Computed values

formula  system  theory  remark  result
bare GaAs(001)c(4×4)α slab  neutral Si atom on Ga's site, periodic surface cell, 1.28 nm²  r²SCAN+rVV10  this method missed its lab check; the reference has a trapped carrier, so it depends on that one's depth  segregation energy from the ninth atomic layer to the top atomic layer (negative if favourable) -0.42 eV; segregation energy from the ninth atomic layer to the third atomic layer (negative if favourable) -0.73 eV; segregation energy from the ninth atomic layer to the fifth atomic layer (negative if favourable) -0.33 eV; segregation energy from the ninth atomic layer to the seventh atomic layer (negative if favourable) -0.18 eV
Br-covered Si(001)-2×1  neutral Ge atom on Si's site, 2.36 nm² cell  ωB97M-V//r²SCAN+rVV10  r2SCAN+rVV10 missed its lab check  segregation energy from the ninth atomic layer to the top atomic layer (negative if favourable) 0.25 eV; segregation energy from the ninth atomic layer to the second atomic layer (negative if favourable) -0.03 eV; segregation energy from the ninth atomic layer to the third atomic layer (between the dimer rows) (negative if favourable) -0.03 eV; segregation energy from the ninth atomic layer to the third atomic layer (under a dimer row) (negative if favourable) 0.02 eV; segregation energy from the ninth atomic layer to the fourth atomic layer (between the dimer rows) (negative if favourable) -0.03 eV; segregation energy from the ninth atomic layer to the fourth atomic layer (under a dimer row) (negative if favourable) 0.03 eV
clean Ge(001)-(2×1) under −3.0% biaxial strain  neutral B atom on Ge's site, periodic surface cell, 1.20 nm²  rev-vdW-DF2//r²SCAN+rVV10  r2SCAN+rVV10 missed its lab check  segregation energy from the ninth atomic layer to the top atomic layer (negative if favourable) 0.69 eV; segregation energy from the ninth atomic layer to the second atomic layer (negative if favourable) 0.30 eV; segregation energy from the ninth atomic layer to the third atomic layer (between the dimer rows) (negative if favourable) 0.24 eV; segregation energy from the ninth atomic layer to the third atomic layer (under a dimer row) (negative if favourable) 0.06 eV; segregation energy from the ninth atomic layer to the fourth atomic layer (between the dimer rows) (negative if favourable) 0.18 eV; segregation energy from the ninth atomic layer to the fourth atomic layer (under a dimer row) (negative if favourable) -0.14 eV
Cl/Si(001)-(2×1)  neutral Ga atom on Si's site, periodic surface cell, 2.36 nm²  r²SCAN+rVV10  this method missed its lab check  segregation energy from the ninth atomic layer to the top atomic layer (negative if favourable) -0.07 eV; segregation energy from the ninth atomic layer to the second atomic layer (negative if favourable) 0.04 eV; segregation energy from the ninth atomic layer to the third atomic layer (between the dimer rows) (negative if favourable) -0.13 eV; segregation energy from the ninth atomic layer to the third atomic layer (under a dimer row) (negative if favourable) 0.11 eV; segregation energy from the ninth atomic layer to the fourth atomic layer (between the dimer rows) (negative if favourable) -0.08 eV; segregation energy from the ninth atomic layer to the fourth atomic layer (under a dimer row) (negative if favourable) 0.09 eV
clean Si(001)-2×1, strained by +1.5% in its plane  neutral C atom on Si's site, slab area 2.44 nm² per cell  r²SCAN+rVV10  this method missed its lab check  segregation energy from the ninth atomic layer to the top atomic layer (negative if favourable) -1.02 eV; segregation energy from the ninth atomic layer to the second atomic layer (negative if favourable) -0.20 eV; segregation energy from the ninth atomic layer to the third atomic layer (between the dimer rows) (negative if favourable) 0.50 eV; segregation energy from the ninth atomic layer to the third atomic layer (under a dimer row) (negative if favourable) -0.71 eV; segregation energy from the ninth atomic layer to the fourth atomic layer (between the dimer rows) (negative if favourable) 0.34 eV; segregation energy from the ninth atomic layer to the fourth atomic layer (under a dimer row) (negative if favourable) -0.70 eV
Cl/Si(001)-(2×1)  neutral Sb atom on Si's site, periodic surface cell, 2.36 nm²  r²SCAN+rVV10  this method missed its lab check  segregation energy from the ninth atomic layer to the top atomic layer (negative if favourable) 0.28 eV; segregation energy from the ninth atomic layer to the second atomic layer (negative if favourable) -0.08 eV; segregation energy from the ninth atomic layer to the third atomic layer (between the dimer rows) (negative if favourable) -0.04 eV; segregation energy from the ninth atomic layer to the third atomic layer (under a dimer row) (negative if favourable) 0.07 eV; segregation energy from the ninth atomic layer to the fourth atomic layer (between the dimer rows) (negative if favourable) -0.09 eV; segregation energy from the ninth atomic layer to the fourth atomic layer (under a dimer row) (negative if favourable) 0.11 eV
Cl/Ge(001)-(2×1)  neutral Sb atom on Ge's site, periodic surface cell, 1.28 nm²  rev-vdW-DF2//r²SCAN+rVV10  r2SCAN+rVV10 missed its lab check; its electronic state is in doubt  segregation energy from the ninth atomic layer to the top atomic layer (negative if favourable) -0.06 eV
unpassivated, adsorbate-free Ge(001) surface, 2×1  neutral Ga atom on Ge's site, periodic surface cell, 1.28 nm²  rev-vdW-DF2//r²SCAN+rVV10  r2SCAN+rVV10 missed its lab check; may include the trapping of the dopant's carrier  segregation energy from the ninth atomic layer to the top atomic layer (negative if favourable) -0.29 eV; segregation energy from the ninth atomic layer to the second atomic layer (negative if favourable) 0.38 eV; segregation energy from the ninth atomic layer to the third atomic layer (between the dimer rows) (negative if favourable) -0.09 eV; segregation energy from the ninth atomic layer to the third atomic layer (under a dimer row) (negative if favourable) 0.00 eV; segregation energy from the ninth atomic layer to the fourth atomic layer (between the dimer rows) (negative if favourable) -0.04 eV; segregation energy from the ninth atomic layer to the fourth atomic layer (under a dimer row) (negative if favourable) 0.04 eV